DFT results

| compound | system | method | remark | result |
|---|---|---|---|---|
| amorphous HfO2 with 6.7 OH/nm² | reaction O-H* + HfCp(OMe)3 → O-Hf(C5H5)(OMe)2* + MeOH (HfCp(OMe)3 = (cyclopentadienyl)trimethoxohafnium) at a full inhibitor layer of aniline (bound by aniline + OH* → C6H6N* + H2O; 4.2 per nm²), 1.19 nm² cell, gas at 10 Pa | transition-state theory on HSE06-D3(BJ)//r2SCAN+rVV10 | not checked against measurements; a surface atom is drawn up, over an unknown barrier; an unconfirmed saddle; one patch of a glass that a learned potential made; with estimated vibrations | log10 of net reaction events per site per second at 150 °C, disregarding competing reactions -27.9; log10 of net reaction events per site per second at 250 °C, disregarding competing reactions -24.0; log10 of net reaction events per site per second at 350 °C, disregarding competing reactions -21.3 |
| (2×1)-reconstructed Si(100) with each dimer capped by one OH and one H (OH groups all on the same side of the row) | reaction Si-H* + MoCl5 → Si-Cl* + MoHCl4 at a full inhibitor layer of (dimethylamino)trimethylsilane (bound by SiMe3(NMe2) + H* → SiC3H9* + C2H7N; 3.4 per nm²), less one molecule per cell,, 1.18 nm² cell, gas at 10 Pa | transition-state theory on optB88-vdW//r2SCAN+rVV10 | not checked against measurements; an electron may have moved between the precursor and the surface; an unconfirmed saddle; with estimated vibrations | log10 of net reaction events per site per second at 250 °C, disregarding competing reactions -2.6; log10 of net reaction events per site per second at 400 °C, disregarding competing reactions -2.0; log10 of net reaction events per site per second at 550 °C, disregarding competing reactions -1.7 |
| bare Mo(110) slab | reaction Ta(NtBu)(NMe2)3 → Ta(NtBu)(NMe2)2* + NMe2* (Ta(NtBu)(NMe2)3 = (tert-butylimido)tris(dimethylamido)tantalum) at a full inhibitor layer of (dimethylamino)trimethylsilane (bound by SiMe3(NMe2) → SiC5H14N* + ½ H2; 2.0 per nm²), 1.54 nm² cell, gas at 10 Pa | transition-state theory on rev-vdW-DF2//r2SCAN+rVV10 | not checked against measurements; from a constrained structure, not a true saddle; the inhibitors move aside, over an unknown barrier; the product can fall back, so it assumes a further step that takes 1 s; with estimated vibrations | log10 of net reaction events per site per second at 150 °C, disregarding competing reactions -34.2; log10 of net reaction events per site per second at 250 °C, disregarding competing reactions -31.3; log10 of net reaction events per site per second at 350 °C, disregarding competing reactions -29.2 |
| clean (100) surface of TiN | reaction C4H7O2* → C4H7O* + O* at a full inhibitor layer of butanoic acid (bound by nPrCOOH → C4H7O2* + ½ H2; 5.6 per nm²), 1.78 nm² cell | transition-state theory on optB88-vdW//r2SCAN+rVV10 | r2SCAN+rVV10 missed its lab check on layers' densities and losses; faster ways of decomposing weren't searched; the loss may only thin the layer; the product can fall back, so it assumes a further step that takes 1 s; the products may lie far above their lowest places; with estimated vibrations | log10 of net reaction events per site per second at 150 °C, disregarding competing reactions -23.6; log10 of net reaction events per site per second at 250 °C, disregarding competing reactions -19.1; log10 of net reaction events per site per second at 350 °C, disregarding competing reactions -16.1; log10 of net reaction events per site per second at 450 °C, disregarding competing reactions -13.9 |
| product state of O-H* + MoO2Br2 → O-MoO2Br* + HBr on hydroxylated monoclinic ZrO2(-111) (4.5 bridging OH nm⁻²) | reaction MoO2Br* + H2 → MoHOBr(OH)*, 1.33 nm² cell, gas at 10 Pa | transition-state theory on r2SCAN+rVV10 | not checked against measurements; the product can fall back, so it assumes a further step that takes 1 s; with estimated vibrations | log10 of net reaction events per site per second at 150 °C, disregarding competing reactions -17.0; log10 of net reaction events per site per second at 250 °C, disregarding competing reactions -15.9; log10 of net reaction events per site per second at 350 °C, disregarding competing reactions -15.2; log10 of net reaction events per site per second at 450 °C, disregarding competing reactions -14.8 |
| clean c-TaN(100), distorted | reaction SiMe2(NMe2)2 → C6H17N2Si* + H* (by C-H scission, with the H going to the surface's N; SiMe2(NMe2)2 = bis(dimethylamino)dimethylsilane), 1.54 nm² cell, gas at 10 Pa | transition-state theory on r2SCAN+rVV10 | this method missed its lab check on sticking probabilities; a structure isn't fully relaxed; the ideal slab's distortion is peculiar to this cell; the product can fall back, so it assumes a further step that takes 1 s; with estimated vibrations | log10 of net reaction events per site per second at 150 °C, disregarding competing reactions -1.9; log10 of net reaction events per site per second at 250 °C, disregarding competing reactions -1.3; log10 of net reaction events per site per second at 350 °C, disregarding competing reactions -0.9; log10 of net reaction events per site per second at 450 °C, disregarding competing reactions -1.6 |
| amorphous Si3N4 with surface densities of 4.3 NH2 and 4.3 NH per nm² | reaction [C6H12BO2]* + Ru(tmm)(CO)3 → [C6H12BO2]Ru(tmm)(CO)2* + CO (Ru(tmm)(CO)3 = tricarbonyl(trimethylenemethane)ruthenium) at a full inhibitor layer of pinacolborane (bound by HBpin + H* → BC6H12O2* + H2; 1.7 per nm²), less one molecule per cell,, 1.16 nm² cell, gas at 10 Pa | transition-state theory on optB88-vdW//r2SCAN+rVV10 | not checked against measurements; its edge-sharing tetrahedra may be unusually reactive; one patch of a glass that a learned potential made; the slab has a lower form; with estimated vibrations | log10 of net reaction events per site per second at 150 °C, disregarding competing reactions -13.0; log10 of net reaction events per site per second at 250 °C, disregarding competing reactions -10.5; log10 of net reaction events per site per second at 350 °C, disregarding competing reactions -8.8 |
| bare Ru(0001) | reaction Hf(MeCp)2Me2 → HfC7H10* + C6H7* + CH3* (in which further bonds part too; Hf(MeCp)2Me2 = dimethylbis(methylcyclopentadienyl)hafnium), 1.57 nm² cell, gas at 10 Pa | transition-state theory on rev-vdW-DF2//r2SCAN+rVV10 | this method missed its lab check on sticking probabilities; a higher saddle may lie on the way; a lower path may exist; other bonds change too; the adsorbed molecule has a nearly broken bond; the saddle may be that of another motion | log10 of net reaction events per site per second at 150 °C, disregarding competing reactions 4.1; log10 of net reaction events per site per second at 250 °C, disregarding competing reactions 4.1; log10 of net reaction events per site per second at 350 °C, disregarding competing reactions 4.0; log10 of net reaction events per site per second at 450 °C, disregarding competing reactions 4.0 |